Simulation summary

formula & symmetry & system & theory & result \\
\hline
Cd$_3$ZnTe$_4$ & Cm, monoclinic & (001) biaxial strain, ε = -3% & DFT-LDA & effective mass of electrons 0.07 m₀ \\
osbornite (titanium nitride) & - & - & DFT (PBE) & electronic density of states near the Fermi level (within about 0.2 eV) 0.426 states/eV per atom; average Fermi velocity 7.008 10⁵ m/s \\
AgCuO4 & Imma & +2% uniaxial strain along [010] & DFT (PBE) & computed E$_{gap}$ 0.00 eV \\
GaB$_4$N$_3$Sb$_2$ & R3m, rhombohedral & - & DFT (PBEsol) & density 5.637 g/cm^3; average nearest-neighbor distance 1.719 angstrom; a 3.184 angstrom; cell length c 40.11 angstrom; mean first-shell distance at the Sb site 2.175 angstrom \\
W$_3$MoS$_4$Se$_4$ & Pm, monoclinic & - & GFN1-xTB (tight binding) & volume 18.0 Å^3/atom \\
delafossite ScAgO$_2$ & R-3m, rhombohedral & - & MACE-MPA-0 (machine-learned potential) & volume 14.3 Å^3/atom \\
YScAlInN$_4$ & Cm, monoclinic & - & RPBE & harmonic mean of the directional hole effective masses 0.652 m₀ \\
Ge$_5$S$_2$Se$_3$ & Immm, orthorhombic & under 0.5 GPa pressure & DFT (PBE) & volume 21.7 Å^3/atom \\